Computed values

Within r²SCAN, an O atom (bonded to 1 In, 1 Ga and 2 Zn; 3.19 Å from the defect) at an O vacancy (charge +2; the missing O was bonded to 1 In, 1 Ga and 1 Zn; nearest metals In at 2.5 Å, Zn at 2.7 Å, Ga at 2.8 Å, Zn at 3.0 Å and In at 3.1 Å) in amorphous InGaZnO4 with a low mass density of 5.24 g cm⁻³ (remark: such values missed their lab check; a learned potential made the glass; the sign means little, as η is near 1) is found to have a C_Q (e²qQ/h) of ¹⁷O of 1.62 MHz and an electric-field-gradient (EFG) asymmetry η of 0.91.